First-principles data

## pre-reactive complex for the protonolysis reaction IrF₆ + HI → IrF₅I + HF in the gas phase, spin multiplicity 4
ωB97X-D3(BJ) results
net spin population on the first reactant fragment: 2.29